MoGeAs (space group C2/m, No. 12) was studied in DFT (r2SCAN), where its C46 equals 12.8 GPa.

Ba₆OSe₃S₂ (space group C2/m, No. 12) was studied in r2SCAN+rVV10, where its C46 equals -3.5 GPa.

orthorhombic copper(II) tantalate (space group Pmmm, No. 47) was studied in DFT (r2SCAN), where its C11 equals 449 GPa, its C12 equals 66.3 GPa, its C13 equals 76.9 GPa, its C22 equals 441 GPa, its C23 equals 80.2 GPa and its C33 equals 414 GPa.

paraelectric potassium selenate was studied in DFT (r2SCAN) (remark: elastically unstable), where its C11 equals 60.1 GPa, its C12 equals 16.6 GPa, its C13 equals 18.0 GPa, its C22 equals 42.1 GPa, its C23 equals 19.5 GPa and its C33 equals 51.7 GPa.

Zr4FeIr (space group I422) was studied in DFT (r2SCAN), where its C11 equals 167 GPa, its C12 equals 135 GPa, its C13 equals 84.2 GPa, its C33 equals 198 GPa, its C44 equals 35.0 GPa and its C66 equals 43.6 GPa.

Al₆Co₅Cr (space group Cmmm, No. 65) was studied in DFT (r2SCAN), where its C11 equals 336 GPa, its C12 equals 25.9 GPa, its C13 equals 109 GPa, its C22 equals 332 GPa, its C23 equals 102 GPa and its C33 equals 300 GPa.

Bi₂RbBr₇ (space group P1̄, No. 2) was studied in r2SCAN+rVV10, where its C24 equals 0.7 GPa, its C25 equals -0.8 GPa, its C26 equals -1.2 GPa, its C34 equals 0.7 GPa, its C35 equals -0.2 GPa and its C36 equals -0.8 GPa.

BiAsN (space group C2/m) was studied in r2SCAN+rVV10 (remark: elastically unstable), where its C11 equals 120 GPa, its C12 equals -3.9 GPa, its C13 equals -0.7 GPa, its C22 equals 115 GPa, its C23 equals -0.6 GPa and its C33 equals 15.7 GPa.

beta-silylpotassium (space group Pnma, No. 62) was studied in DFT (r2SCAN), where its C44 equals 8.8 GPa, its C55 equals 8.1 GPa and its C66 equals 13.4 GPa.

Within DFT (r2SCAN), Rb₄Ge₃B₆O₁₇ (space group Cc, No. 9) is found to have a C46 of 1.8 GPa.

Al₂KBr₇ (space group P2₁/c, No. 14) was studied in r2SCAN+rVV10, where its C11 equals 18.7 GPa, its C12 equals 4.6 GPa, its C13 equals 7.2 GPa, its C22 equals 16.2 GPa, its C23 equals 8.3 GPa and its C33 equals 21.8 GPa.

PuNi3-type Ni₃Y was studied in DFT (r2SCAN), where its C11 equals 226 GPa, its C12 equals 116 GPa, its C13 equals 92.5 GPa, its C33 equals 245 GPa, its C44 equals 58.4 GPa and its C14 equals 9.7 GPa.

PtRhNb (space group Cmcm, No. 63) was studied in DFT (r2SCAN), where its C44 equals 125 GPa, its C55 equals 149 GPa and its C66 equals 110 GPa.

Nb5Ru (space group Cmmm) was studied in DFT (r2SCAN), where its C11 equals 267 GPa, its C12 equals 192 GPa, its C13 equals 135 GPa, its C22 equals 283 GPa, its C23 equals 136 GPa and its C33 equals 333 GPa.

MgBa₃Si₂ (space group Ibam, No. 72) was studied in DFT (r2SCAN), where its C11 equals 41.1 GPa, its C12 equals 22.3 GPa, its C13 equals 8.4 GPa, its C22 equals 46.6 GPa, its C23 equals 23.1 GPa and its C33 equals 48.6 GPa.

Ga₂Ir₃La (space group P6/mmm, No. 191) was studied in DFT (r2SCAN), where its C11 equals 299 GPa, its C12 equals 93.9 GPa, its C13 equals 138 GPa, its C33 equals 319 GPa and its C44 equals 86.6 GPa.

Within DFT (r2SCAN), ScTiNi (space group Pnma) is found to have a C11 of 152 GPa, a C12 of 79.1 GPa, a C13 of 96.9 GPa, a C22 of 177 GPa, a C23 of 83.7 GPa and a C33 of 169 GPa.

ordered HgGe₀.₅Si₀.₅P₂ (space group I4̄, No. 82) was studied in DFT (r2SCAN), where its C16 equals 0.6 GPa.

CaSnSe2 (space group P4/nmm) was studied in r2SCAN+rVV10, where its C11 equals 92.3 GPa, its C12 equals 46.6 GPa, its C13 equals 13.9 GPa, its C33 equals 127 GPa, its C44 equals 18.2 GPa and its C66 equals 57.3 GPa.

Within r2SCAN+U, Ba2U2O7 (space group Imma) is found to have a C44 of 58.2 GPa, a C55 of 44.1 GPa and a C66 of 67.4 GPa.

Within r2SCAN+rVV10, ordered La₃AsTe₀.₅S₁.₅ (space group C2/m, No. 12) is found to have a C46 of -12.1 GPa.

Within DFT (r2SCAN), ordered Hf₁.₅Zr₀.₅Ga (space group Fmm2, No. 42) is found to have a C44 of 51.2 GPa, a C55 of 91.5 GPa and a C66 of 95.1 GPa.

MgSrBaAs₂ (space group Cmc2₁, No. 36) was studied in r2SCAN+rVV10, where its C11 equals 91.7 GPa, its C12 equals 30.0 GPa, its C13 equals 24.6 GPa, its C22 equals 74.6 GPa, its C23 equals 28.9 GPa and its C33 equals 51.2 GPa.

CoK₂O₂ (space group P2₁/c, No. 14) was studied in r2SCAN+U, where its C44 equals 11.2 GPa, its C55 equals 16.7 GPa, its C66 equals 17.5 GPa, its C15 equals 3.5 GPa, its C25 equals 7.2 GPa and its C35 equals 3.0 GPa.

Within r2SCAN+rVV10, RhBa₂As (space group P2₁/m, No. 11) is found to have a C46 of 0.2 GPa.

C₄H₉NaO₇ (space group P1̄, No. 2) was studied in r2SCAN+rVV10, where its C45 equals 0.0 GPa, its C46 equals -0.5 GPa and its C56 equals -0.5 GPa.

Ag₄Mg₄Ba (space group I4/m, No. 87) was studied in DFT (r2SCAN), where its C16 equals -0.8 GPa.

Sn₈Ba₃Li₄ (space group C2/m, No. 12) was studied in DFT (r2SCAN), where its C44 equals 25.7 GPa, its C55 equals 20.5 GPa, its C66 equals 16.3 GPa, its C15 equals 3.6 GPa, its C25 equals -0.8 GPa and its C35 equals -4.2 GPa.

SnCdCu₂SeS₃ (space group Cm, No. 8) was studied in DFT (r2SCAN), where its C46 equals 0.0 GPa.

Within DFT (r2SCAN), AuCuNbTi (space group P4mm, No. 99) is found to have a C11 of 201 GPa, a C12 of 173 GPa, a C13 of 138 GPa, a C33 of 248 GPa, a C44 of 85.4 GPa and a C66 of 90.7 GPa.

Zr3Ir2CuZnGa2 (space group Amm2) was studied in DFT (r2SCAN), where its C44 equals 78.1 GPa, its C55 equals 97.8 GPa and its C66 equals 95.9 GPa.

C₂₄H₂₀AlCl₄P (space group I4̄, No. 82) was studied in r2SCAN+rVV10, where its C16 equals -0.7 GPa.